DFT results

rev-vdW-DF2//r²SCAN+rVV10 predicts that the reaction [C2H3O2]* + Ru(acac)3 → acac* + [C2H3O2]Ru(acac)2 (Ru(acac)3 = tris(acetylacetonato)ruthenium) at a full inhibitor layer of acetic acid (bound by AcOH + OH* → C2H3O2* + H2O; 3.4 per nm²) on amorphous SiO2 with 4.1 OH per nm² (1.45 nm² cell) (remark: not checked against measurements; one patch of a glass that a learned potential made; the slab has a lower form) has a reaction energy from the separated reactants to the adsorbed products of 1.04 eV and a net reaction energy with reactants and products at infinite separation of 0.69 eV.
r²SCAN+rVV10 gives the etch step *WOF3 + *F → WOF4(g) (the W is an adatom, and takes F from the terrace) on W(110) + 3.5 F nm⁻² (terrace) (A = 1.13 nm² per surface cell) (remark: not checked against measurements) a ΔE_rxn (to separated products) of 4.26 eV, a ΔE_rxn before desorption of the products of 0.72 eV and a product desorption energy of 3.54 eV.
r²SCAN+rVV10 gives the reaction Br* + H* → HBr(g) (recombinative desorption) at two neighbouring rebonded atoms at a step's foot (Si-Br and Si-H) on H-covered Si(001)-(2×1) with rebonded SB step edges, apart from the reacting sites (lateral cell area of 4.73 nm²) (remark: not checked against measurements) a reaction energy with products at infinite separation of 3.25 eV, an energy of reaction to the adsorbed products (desorption not included) of 2.92 eV and a desorption energy of the gaseous product of 0.33 eV.
rev-vdW-DF2 gives the reaction Al(CH3CH(CH2)CH3)3F* → Al(CH3CH(CH2)CH3)2F* + CH3CH(CH2)CH3* on Al/Rh-terminated RhAl(110) (remark: this method puts whole depositions too far uphill) a ΔE_rxn (species adsorbed separately) of -0.69 eV.